DFT results

crystal, system, method, remark, log10 of an upper bound on the high-pressure rate constant in s⁻¹ (200 °C), log10 of an upper bound on the high-pressure rate constant in s⁻¹ (300 °C), log10 of an upper bound on the high-pressure rate constant in s⁻¹ (400 °C)
gas-phase reaction InCl2(OSiMe3) → InCl2 + OSiMe3, -, a collision-limit estimate on PBE0-D3(BJ), not checked against measurements, -18.0, -11.4, -6.7
gas-phase reaction NbCl5(PH3) → NbCl5 + PH3, -, a collision-limit estimate on ωB97M(2)//PBE0-D3(BJ), not checked against measurements, 11.2, 12.3, 13.1
gas-phase reaction [LaMe3]2 → 2 LaMe3, -, a collision-limit estimate on r²SCAN-D4//PBE0-D3(BJ), not checked against measurements, -5.4, -1.2, 1.7
gas-phase reaction GaCl3(py) → GaCl3 + pyridine, py: pyridine, a collision-limit estimate on CCSD(T)//PBE0-D3(BJ), not checked against measurements, 1.6, 4.4, 6.4